Calculated properties

[r2SCAN] Sc2Ti2Ge2N (I4/mmm, No. 139), (100)-oriented surface, 10.0 Å slab: work function = 3.7 eV
[PBEsol] AuAg3 (Cmcm), (110) surface, 9.9 Å film: work function = 4.4 eV
[PBEsol] SmFeO3 (samarium orthoferrite) (Pnma, No. 62), (100)-oriented surface, 10.6 Å slab (remark: doubtful): work function = 4.6 eV
[PBEsol] Ti7Ni6 (R-3m, No. 166), (10-11)-oriented surface, 12.3 Å slab: work function = 4.0 eV
[HSE06] Mg2MnPd3 (P-3m1, No. 164), (10-10)-oriented surface, 7.6 Å slab (remark: not the ground state): work function = 3.8 eV
[rMS-RPBEl] Y5AuTe4 (I4/m), (001) surface, 9.1 Å film: work function = 3.0 eV
[HSE06] PdAuSnBi (P3m1), (11-20) surface, 8.6 Å film: work function = 4.5 eV
[r2SCAN+SOC] HfTiSi (Pnma), (010) surface, 9.1 Å film: work function = 3.7 eV
[r2SCAN+rVV10] MgHf2Ni2 (P4/mbm, No. 127), (100)-oriented surface, 10.8 Å slab: work function = 3.9 eV
[LDA] RhInBi (F-43m, No. 216), (110)-oriented surface, 6.8 Å slab: work function = 4.3 eV
[PBEsol] Y8Al (I4/mmm), (100) surface, 10.4 Å film: work function = 3.0 eV
[HSE06] Ba3Ag5 (Cmcm, No. 63), (110)-oriented surface, 8.9 Å slab: work function = 2.6 eV
[PBEsol] ZrAuAl2, (001) film, about 13 Å thick (on the ordered crystal's own axes), with Ga for the outermost Al: work function = 4.4 eV
[HISS] Fr2BiF6, (10-11) film, about 8 Å thick (on the ordered crystal's own axes), with Cl for the outermost F (remark: doubtful): work function = 6.9 eV
[HISS] Hf2PdSi2 (C2/m, No. 12), (100)-oriented surface, 17.9 Å slab: work function = 4.1 eV
[LDA] ZrTiSiGe (Pm, No. 6), (010)-oriented surface, 16.6 Å slab: work function = 3.9 eV